* Fr3CoF6 (P-1): r2SCAN+U electron density of states mass 20 m_e, effective density of conduction states at 300 K 2.3e+21 per cm³, distance to the next conduction band of its spin 0.16 eV, hole density of states mass 23 m_e, effective density of valence states at 300 K 2.7e+21 per cm³, distance to the next valence band of its spin 0.00 eV
* Ga2 I4 K1 Tl1 (P2/m): r2SCAN+rVV10 electron density of states mass 0.39 m_e, effective density of conduction states at 300 K 6.2e+18 per cm³, distance to the next conduction band 0.16 eV, hole mass 0.35 m_e, hole density of states mass 0.49 m_e, effective density of valence states at 300 K 8.7e+18 per cm³
* Ag2 Se6 Ta1 V2 (C2/m): r²SCAN electron density of states mass 2.9 m_e, effective density of conduction states at 300 K 1.2e+20 per cm³, distance to the next conduction band of its spin 0.13 eV, hole mass 1.9 m_e, hole density of states mass 2.8 m_e, effective density of valence states at 300 K 1.2e+20 per cm³
* HPC-Bi2O3: r²SCAN electron density of states mass 0.44 m_e, effective density of conduction states at 300 K 7.3e+18 per cm³, distance to the next conduction band 0.09 eV, hole mass 2.2 m_e, hole density of states mass 5.0 m_e, effective density of valence states at 300 K 2.8e+20 per cm³